- RbNaZn2P2 [P-3m1]: PBEsol mean electron effective mass 0.14 electron masses
- GeBiO2I [I4mm]: rMGGAC mean electron effective mass 0.38 electron masses